Simulation summary

amorphous SiO₂ surface with an F coverage of 4.1 nm⁻², ligand transfer F* + AlCl3 → Cl* + AlFCl2, which hands Cl to a top Si atom (originally bonded to 3 O and 1 F), surface unit cell of 1.45 nm² by ωB97M-V//r2SCAN+rVV10 (remark: r2SCAN+rVV10 missed its lab check on barriers; a higher saddle may lie on the way; one patch of a glass that a learned potential made; the surface is metastable, as it has a lower form) → activation barrier (from the adsorbed state) 1.10 eV, transition-state energy (relative to the separated reactants) 0.20 eV, reverse barrier (from the adsorbed products) 0.85 eV, overall barrier (largest rise from any state to a later one, desorption included) 1.22 eV